Computed values

ZrRh5P (No. 123) by r²SCAN -> Bader volume averaged over Zr sites 11.7 Å³, Bader volume averaged over Rh sites 15.9 Å³, Bader volume averaged over P sites 11.6 Å³
Y5MgIn3 (P63/mcm) by r²SCAN -> Bader volume averaged over Y sites 19.7 Å³, Bader volume averaged over Mg sites 21.1 Å³, Bader volume averaged over In sites 42.8 Å³
CaV4O4(PO4)4 (No. 2) by r²SCAN+U -> Bader volume averaged over Ca sites 10.8 Å³, Bader volume averaged over V sites 6.6 Å³, Bader volume averaged over P sites 2.8 Å³, Bader volume averaged over O sites 14.5 Å³
VCoNiRh (No. 47) by r²SCAN -> Bader volume averaged over V sites 9.2 Å³, Bader volume averaged over Co sites 11.3 Å³, Bader volume averaged over Ni sites 11.6 Å³, Bader volume averaged over Rh sites 15.6 Å³
Nb2CuGa3 (No. 194) by r²SCAN -> Bader volume averaged over Nb sites 16.2 Å³, Bader volume averaged over Cu sites 13.3 Å³, Bader volume averaged over Ga sites 14.3 Å³
Zr3Nb3Ru10B4 (Amm2) by r²SCAN -> Bader volume averaged over Zr sites 12.4 Å³, Bader volume averaged over Nb sites 12.7 Å³, Bader volume averaged over Ru sites 16.7 Å³, Bader volume averaged over B sites 7.8 Å³
Dy2AuAl6Si4 (No. 166) by r²SCAN -> Bader volume averaged over Dy sites 17.6 Å³, Bader volume averaged over Au sites 38.6 Å³, Bader volume averaged over Al sites 7.9 Å³, Bader volume averaged over Si sites 33.2 Å³
RbScHBP2O9 (No. 2) by r²SCAN -> Bader volume averaged over Rb sites 25.1 Å³, Bader volume averaged over Sc sites 8.4 Å³, Bader volume averaged over H sites 2.7 Å³, Bader volume averaged over B sites 1.1 Å³, Bader volume averaged over P sites 2.7 Å³, Bader volume averaged over O sites 15.8 Å³
LaAu4Si2 (No. 65) by r²SCAN -> Bader volume averaged over La sites 20.6 Å³, Bader volume averaged over Au sites 21.0 Å³, Bader volume averaged over Si sites 14.6 Å³
La5PdAg4 (No. 123) by r²SCAN -> Bader volume averaged over La sites 24.4 Å³, Bader volume averaged over Pd sites 28.5 Å³, Bader volume averaged over Ag sites 30.2 Å³
Na3Mg2RuO6 (C2/m) by r²SCAN -> Bader volume averaged over Na sites 7.6 Å³, Bader volume averaged over Mg sites 4.6 Å³, Bader volume averaged over Ru sites 10.0 Å³, Bader volume averaged over O sites 14.3 Å³
Ba7Se5S (No. 63) by r²SCAN+rVV10 -> Bader volume averaged over Ba sites 31.2 Å³, Bader volume averaged over Se sites 42.2 Å³, Bader volume averaged over S sites 44.3 Å³
Y4InSn3 (No. 25) by r²SCAN -> Bader volume averaged over Y sites 18.5 Å³, Bader volume averaged over In sites 35.4 Å³, Bader volume averaged over Sn sites 37.5 Å³
CsGdBeF6 (No. 11) by r²SCAN -> Bader volume averaged over Cs sites 33.0 Å³, Bader volume averaged over Gd sites 13.7 Å³, Bader volume averaged over Be sites 1.3 Å³, Bader volume averaged over F sites 14.7 Å³
Zr2TaMo3 (No. 166) by r²SCAN -> Bader volume averaged over Zr sites 15.2 Å³, Bader volume averaged over Ta sites 19.5 Å³, Bader volume averaged over Mo sites 20.8 Å³
YZnInS3 (No. 63) by r²SCAN -> Bader volume averaged over Y sites 14.3 Å³, Bader volume averaged over Zn sites 12.5 Å³, Bader volume averaged over In sites 29.4 Å³, Bader volume averaged over S sites 30.3 Å³